Computed values

Crystal; Case; Functional; Remark; Orders of magnitude by which uptake on Cu(111) is faster than on SiOCH at 150 °C; Orders of magnitude by which uptake on Cu(111) is faster than on SiOCH at 250 °C; Orders of magnitude by which uptake on Cu(111) is faster than on SiOCH at 350 °C
adsorbate-free Cu(111) against model SiOCH (methylated a-SiO2, 2.8 Si-bound CH3 and 1.4 OH per square nanometre); "initial uptake of RuO4 after the inhibitor 1,2,4-triazole (100 Pa; a layer with a one-molecule gap in each cell wherever it stays), precursor at 10 Pa"; transition-state theory on r2SCAN+rVV10 (no better than guessing on published processes); "this method missed its lab check on sticking probabilities; first steps on ideal surfaces, not a film's selectivity; one patch of a glass that a learned potential made; the slab may have a lower form; this approach missed its lab check on selectivity; uptake on Cu(111) may be too high; uptake on SiOCH may be too low"; 13.2; 11.5; 10.2